DFT results

Crystal & Functional & Remark & Migration energy of the Cu–vacancy pair on Al sites along [1-10] [eV] & Migration energy of the Cu–vacancy pair on Al sites along [11-4] [eV] & Cu interstitial(cy) migration barrier along [1-10] [eV] & Cu interstitial(cy) migration barrier along [11-4] [eV] \\
\hline
Cu diffusion in the Σ9 symmetric tilt grain boundary of fcc Al with (221) boundary plane and [1-10] tilt axis & RPBE & the same calculation in r2SCAN missed its lab check & 0.46 & 0.79 & 0.44 & 0.92 \\